Calculated properties

r2SCAN on HSE06 geometries run on monoclinic HfO2, Nb–In defect pair (Nb_Hf–In_Hf), charge -1, spin 1/2, about C1 symmetry, nucleus: Hf with 7 O at 2.03 to 2.25 Å, 3.42 Å from the atom with the most spin (remark: hardly checked against measurements for such a metal; the isotropic part lacks core polarization) finished: isotropic component of the ¹⁷⁷Hf hyperfine tensor = 23.5 MHz, dipolar ¹⁷⁷Hf hyperfine coupling constant T (A∥ = a_iso + 2T) = 0.55 MHz